Calculated properties

According to the study of adsorption in BEEF-vdW (on RPBE's structures), the (100) surface plane of ZrTa3C4 in I4/mmm has a σ(E_ads) of CO from the BEEF-vdW ensemble of 0.15 eV.
At the the study of adsorption in BEEF-vdW (on RPBE's structures) level, the (001) surface plane of Mg2Rh3P3 in Immm shows a σ(E_ads) of CO from the BEEF-vdW ensemble of 0.16 eV.